DFT (PBEsol) predicts that the band of the antisymmetric C-O stretch of O bonded to C and Hf (one mode per cell) at the reacting site after the step OH* + CF3COOH → O2CCF3* + H2O on OH-covered monoclinic HfO2(-111) (2.3 terminal OH nm⁻², 2.3 bridging OH nm⁻²) (1.3 nm² per periodic cell) (remark: not checked against measurements; the product may have lower forms) has an infrared intensity (per cell, field normal to the surface) of 0.0 km/mol. optB88-vdW//r²SCAN+rVV10 predicts that the reaction [C2H3O2]* + MoF6 → F* + [C2H3O2]MoF5 at a full inhibitor layer of acetic acid (bound by AcOH + OH* → C2H3O2* + H2O; 3.4 per nm²) on amorphous SiO2 with 4.1 OH per nm² (1.45 nm² cell) (remark: not checked against measurements; one patch of a glass that a learned potential made; the slab has a lower form) has a reaction energy (from the separated reactants to the adsorbed products) of -0.85 eV. harmonic transition-state theory on optB88-vdW//rev-vdW-DF2 gives the scission of surface-bound IrI into adsorbed Ir and I on the Si-terminated (011) plane of IrSi (Miller indices referred to axes with b < a < c) (remark: the same calculation in rev-vdW-DF2 missed its lab check on barriers) a log10 of the forward rate constant in s⁻¹ (200 °C) of 6.9, a log10 of the forward rate constant in s⁻¹ (300 °C) of 7.8, a log10 of the forward rate constant in s⁻¹ (400 °C) of 8.5 and a log10 of the backward rate constant in s⁻¹ (300 °C, per site at unit coverages) of 12.4. DFT (PBEsol) gives nickel monosilicide (space group #62) (structure type MnP, lattice parameters b < a < c, [110] tensile test under uniaxial stress conditions) (remark: not well converged with the k-mesh, so an early peak may not be real) a true tensile stress (at 1% tensile strain) of 2.92 GPa, a true tensile stress (at 2.5% tensile strain) of 6.89 GPa, a true tensile stress (at 5% tensile strain) of 11.7 GPa, a true tensile stress (at 7.5% tensile strain) of 15.9 GPa, a true tensile stress (at 10% tensile strain) of 18.5 GPa and a true tensile stress (at 11.9% tensile strain) of 19.5 GPa. PBE0-D3(BJ)/SMD//B3LYP-D4 with 12 explicit outer waters predicts that [Cd(C3H4N2)(H2O)5]2+ = [Cd(C3H3N2)(H2O)5]+ + H+ (aqueous) (ligand, in any protonation state: pyrazole) (remark: the same calculation in ωB97M-V/SMD missed its lab check; the method's mean absolute error on like measurements is 2.2 log units) has a pKa at 25 °C of 9.3. harmonic transition-state theory on r²SCAN+rVV10//rev-vdW-DF2 predicts that the reaction SiN(CH3)2* → N(CH3)2* + Si* on Si-terminated hexagonal MoSi2(10-11) (remark: the same calculation in rev-vdW-DF2 missed its lab check on barriers) has a log10 of the forward rate constant in s⁻¹ (200 °C) of 2.8, a log10 of the forward rate constant in s⁻¹ (300 °C) of 4.4, a log10 of the forward rate constant in s⁻¹ (400 °C) of 5.6 and a log10 of the backward rate constant in s⁻¹ (300 °C, per site at unit coverages) of 5.0. PBE0-D3(BJ)//ωB97X-D3(BJ) gives the gas-phase reaction Hf(CH3O)3Cp + SiF(OH)(OSiH3)2 → Hf(OSiF(OSiH3)2)(CH3O)3 + CpH (second reactant: a molecular model of a silanol beside a fluoride; surface modeled: silica) (remark: not checked against measurements) an activation enthalpy at 298 K (from separated reactants, singlet path) of 14.1 kJ/mol. LAK predicts that YIr2Si2 (space group P4/nmm) (r2SCAN structure) has a mean Fermi velocity of 5.43 ×10⁵ m/s. HISS gives N_O in amorphous In-Zn oxide (In:Zn = 1:1) (n-type limit (E_F at the CBM), chemical potentials set by ½N2 and ½O2, original first shell of the O site: Zn at 1.97 Å, In at 2.17, 2.17 and 2.22 Å) (remark: a learned potential made the glass; not checked against measurements, and a related check on crystals missed; a single hole may be bound too weakly; one site in one model) a formation energy (charge 0) of 5.26 eV. ωB97M-V//ωB97X-D3(BJ) predicts that gaseous GaMe2(OEt) (name: ethoxodimethylgallium) has a O 2p share of the orbital emptied by vertical ionization of 72 %, a C 2p share of the orbital emptied by vertical ionization of 14 %, a H 1s share of the orbital emptied by vertical ionization of 7 %, a Ga 4p share of the orbital emptied by vertical ionization of 4 % and a root-mean-square radius of the orbital emptied by vertical ionization of 1.4 Å. PBEsol ΔSCF on r²SCAN+rVV10 geometries gives a Cl atom (bonded to 3 Mo of the surface) of the adsorbed product of the step SiH2Cl2 → SiH2Cl* + Cl* on clean Mo(110) surface (coverage = 0.89/nm2) (remark: not checked against measurements; the product may have lower forms) a core-level Cl 2p3/2 binding-energy shift (relative to Cl bonded to Si in gaseous SiH2Cl2, after adding the adsorbate-free surface's work function) of -2.26 eV. DFT (PBEsol) predicts that (Ga, Nb)-codoped t-ZrO2 (P42/nmc) with dopants on 3.12% and 3.12% of cation sites, respectively (unstressed, disorder represented by a single Zr30GaNbO64 quasirandom cell) (remark: the same calculation in r2SCAN+rVV10 missed its lab check) has a mean static permittivity (at fixed strain) of 54.3, a lowest principal static permittivity (at fixed strain) of 19.8, a middle principal static permittivity (at fixed strain) of 70.0 and a highest principal static permittivity (at fixed strain) of 73.1. scalar-relativistic ωB97M-V gives the isolated neutral Sr–Ir diatomic system (state: lowest found, energy reference: free atoms) (remark: not checked against measurements) an interaction energy (0.8 Å apart) of 623.2 eV, an interaction energy (0.9 Å apart) of 378.0 eV and an interaction energy (1 Å apart) of 230.9 eV. transition-state theory on optB88-vdW//r²SCAN+rVV10 predicts that the reaction [C6H5N]H* + Mo(NMe2)4 → [C6H5N]Mo(NMe2)3* + HNMe2 (Mo(NMe2)4 = tetrakis(dimethylamido)molybdenum) at a full inhibitor layer of aniline (bound by aniline + OH* → C6H6N* + H2O; 4.5 per nm²) on amorphous Al2O3 with 7.2 OH per nm² (1.11 nm² cell, gas at 10 Pa) (remark: not checked against measurements; from a constrained structure, not a true saddle; one patch of a glass that a learned potential made; the slab has a lower form; with estimated vibrations) has a Arrhenius activation energy of the reaction from the adsorbed state (250 °C) of 6.00 eV, a log10 of the rate constant of the reaction from the adsorbed state in s⁻¹ (250 °C) of -48.4 and a log10 of the reaction probability per collision (250 °C) of -59.7. optB88-vdW on rev-vdW-DF2 geometries predicts that an ordered monolayer of the alkyne C6H10 (R-C≡CH → RCC* + ½ H2, R = butyl) on bare Co(0001) surface (5.44 molecules/nm², 2 per cell) (remark: not checked against measurements) has a reaction energy per molecule (from the uncoated surface and the gas, negative if favourable) of -2.14 eV. r²SCAN ΔSCF gives F on O's site next to N on O's site in InGaZnO4 (space group P2/m) (Ga and Zn ordered in rows, charge 0, on the O site with 2 Ga at 1.88 to 2.15 Å and 2 Zn at 1.97 Å and the O site with 2 Ga at 1.89 to 1.90 Å and 2 Zn at 1.99 to 2.34 Å, atom: Ga with 1 N at 1.90 Å and 4 O at 1.90 to 2.32 Å, 1.9 Å from the defect) (remark: such values missed their lab check, which had only other elements) a core-level Ga 2p binding-energy shift (relative to the perfect crystal) of -0.41 eV, an initial-state part of the Ga 2p shift (relative to the perfect crystal) of -0.26 eV and a final-state (screening) part of the Ga 2p shift (relative to the perfect crystal) of -0.15 eV. r²SCAN + T-matrix and Boltzmann transport gives sulfur incorporated on the carbon sublattice in 4H-silicon carbide (4H phase, 1×10^20 cm^-3 neutral defects on hexagonal C sites, average over crystal directions) (remark: this method missed its lab check) a lattice thermal conductivity at 300 K (with only the defect's mass change) of 342 W/(m K) and a lattice thermal conductivity at 300 K (with only the defect's force-constant change) of 272 W/(m K). ωB97M-V//ωB97X-D3(BJ) predicts that the gas-phase conversion of Si(CH3)4 to CH3Si(CH3)2SiH3 via silylation by SiH4 with release of CH4 has a Eckart tunneling factor at the highest transition state (100 °C) of 2.3, a Eckart tunneling factor at the highest transition state (200 °C) of 1.6, a Eckart tunneling factor at the highest transition state (300 °C) of 1.4 and a Eckart tunneling factor at the highest transition state (400 °C) of 1.3. r2SCAN meta-GGA gives a Ga atom (bonded to 5 O; 3.96 Å from the defect) at an O vacancy (charge +2; the missing O was bonded to 3 In; nearest metals In at 1.9 Å, In at 2.2 Å, In at 2.6 Å, In at 3.5 Å and In at 3.7 Å) in amorphous In-Ga-Zn oxide (In:Ga:Zn = 10:1:1) (remark: such values missed their lab check; a learned potential made the glass; the structure isn't a minimum in HSE06; includes a lasting rearrangement of the glass) a quadrupole coupling C_Q of ⁷¹Ga of 11.6 MHz and a field-gradient asymmetry η of 0.57. r2SCAN meta-GGA gives Si (space group Fd-3m) (under a constant hydrostatic tension of 2 GPa, in tension along [111], other stresses relaxed, stress and strain counted from the hydrostatic state) a shortest Si-Si distance (among the unstrained crystal's neighbours, at the highest stress) of 2.4 Å and a longest Si-Si distance (among the unstrained crystal's neighbours, at the highest stress) of 2.78 Å. HSE06 + Boltzmann transport with a constant relaxation time gives niobium indium carbide MAX phase (structure optimized with r2SCAN) (remark: the same calculation in r2SCAN missed its lab check on Hall coefficients for a constant mean free path) an ordinary weak-field Hall coefficient at 295 K (negative if electron-like) (field along a) of -4.05 ×10⁻¹⁰ m³/C, an ordinary weak-field Hall coefficient at 295 K (negative if electron-like) (field along c) of -0.086 ×10⁻¹⁰ m³/C and an ordinary weak-field Hall coefficient at 295 K (negative if electron-like) (averaged over directions) of -2.73 ×10⁻¹⁰ m³/C. HSE06 hybrid DFT gives manganese incorporated on the aluminum sublattice in zinc-blende aluminum antimonide (chemical potentials referenced to the elemental phases) (remark: a hybrid suits this metal reservoir poorly; not checked against measurements) a formation energy with Fermi level in mid gap of -0.10 eV, a most stable charge with Fermi level in mid gap of -1 e, a formation energy with Fermi level at valence band top (charge 0) of 0.53 eV and a formation energy with Fermi level at valence band top (charge -1) of 0.77 eV. DFT-LDA predicts that Hf-doped wurtzite Al0.75Sc0.25N with Hf on 6.25% of cation sites and charge-compensating vacancies on 2.08% of cation sites ((0001) film, -3% biaxial strain, one Al32Sc12Hf3N48 SQS) (remark: not checked against measurements) has a lattice constant a of 3.160 Å and a lattice constant c of 5.035 Å. LAK predicts that Zr5Sn3S (space group #193) (structure optimized with r2SCAN) has a product ρλ of resistivity and mean free path (constant mean free path, along a) of 44.4 ×10⁻¹⁶ Ω m², a product ρλ of resistivity and mean free path (constant mean free path, along c) of 18.8 ×10⁻¹⁶ Ω m² and a product ρλ of resistivity and mean free path (constant mean free path, from the conductivity's mean over directions) of 30.5 ×10⁻¹⁶ Ω m². DFT-LDA gives wurtzite ZnO with Na on 8.33% of the cation sites and Al on 8.33% of the cation sites (stress-free, one quasi-random Zn40Na4Al4O48 cell, single domain) (remark: not checked against measurements) a piezoelectric constant e33 of 1.35 C/m², a piezoelectric constant e31 of -0.60 C/m², a piezoelectric constant e15 of -0.49 C/m² and a piezoelectric constant e31,f of a clamped film of -1.34 C/m². r2SCAN meta-GGA predicts that an O atom (bonded to 2 Ga and 1 Zn; 3.54 Å from the defect) at interstitial H (charge +1; as a hydroxyl; nearest metals Ga at 2.5 Å, Zn at 2.6 Å, Zn at 2.6 Å, Zn at 2.7 Å and Zn at 2.7 Å) in amorphous In-Ga-Zn oxide (In:Ga:Zn = 1:3:2) (remark: not checked against measurements; a learned potential made the glass; without the cell's charged background, about 0.2 eV higher per unit of positive charge; with the core hole its sign may differ) has an initial-state O 1s binding-energy shift (relative to its element's mean in the defect-free film) of -0.12 eV and an initial-state O 1s binding-energy shift (relative to the same atom without the defect) of 0.13 eV. r²SCAN+rVV10//rev-vdW-DF2 predicts that a CN adsorbate layer on the Al-terminated (110) surface of γ-TiAl (slab cell with a surface area of 1.37 nm²) (remark: not checked against measurements; the surface itself rearranges; the slab's lower magnetic state isn't used) has a mean formation energy per adsorbate (4.4 per nm², against CH4(g), NH3(g) and H2(g)) of 1.58 eV and a mean formation energy per adsorbate (8.8 per nm², against CH4(g), NH3(g) and H2(g)) of 1.67 eV. r2SCAN meta-GGA predicts that vacant O site in amorphous In–Ga oxide (In:Ga = 1:5) (structure 1, 180 atoms per cell, E_F = E_C, μ = ½E(O2)) (remark: a learned potential made the glass; not checked against measurements) has a lowest formation energy plus long-range migration barrier (charge +2) of 4.21 eV. HSE06 on r²SCAN+rVV10 geometries predicts that monoclinic (P21/c) Hf0.5Zr0.5O2 with Ga on 6.25% of the cation sites and compensating vacancies on 1.56% of the O sites (clamped to the polar phase's (001) plane at -3% biaxial strain, in its own lowest orientation, one quasi-random Hf15Zr15Ga2O63 cell) (remark: not checked against measurements) has a highest filled level relative to the polar Pca21 film's (aligned at the anions) of -0.08 eV and a lowest empty level relative to the polar Pca21 film's (aligned at the anions) of -0.08 eV. r²SCAN+rVV10 predicts that t-ZrO2:Al (P42/nmc) with 6.25% Al on the cation sublattice and 1.56% charge-compensating V_O on the O sublattice (+3% biaxial strain relative to the polar phase's (111) plane, lowest-energy orientation for this phase, one Zr30Al2O63 SQS cell) (remark: the tetragonal cell is distorted, and is tetragonal only on average) has a mean Born effective charge of Al of 3.22 e, a mean Born effective charge of Zr of 5.31 e and a mean Born effective charge of O of -2.63 e. transition-state theory on rev-vdW-DF2//r²SCAN+rVV10 (no better than guessing on published processes) gives the initial uptake of bis(cyclopentadienyl)ruthenium after the inhibitor pyridine (100 Pa; a full layer wherever it stays) on bare TiN(100) substrate compared with an amorphous Si3N4 substrate exposing 4.3 NH2 and 4.3 NH sites per nm² (precursor partial pressure 10 Pa) (remark: this method missed its lab check on sticking probabilities; first steps on ideal surfaces, not a film's selectivity; one patch of a glass that a learned potential made; the slab has a lower form; this approach missed its lab check on selectivity; uptake on TiN(100) may be too low) a log10 of the uptake rate on TiN(100) over that on Si3N4 (150 °C) of -21.8, a log10 of the uptake rate on TiN(100) over that on Si3N4 (250 °C) of -17.5 and a log10 of the uptake rate on TiN(100) over that on Si3N4 (350 °C) of -14.5. rev-vdW-DF2 gives Si2H6 adsorbed on the clean NiAl(110) surface (intact molecule, surface coverage 1.08 nm^-2) (remark: the same calculation in r2SCAN+rVV10 missed its lab check; partly dissociated, with a bond stretched by over 18%) an adsorption energy (negative if bound) of -1.86 eV.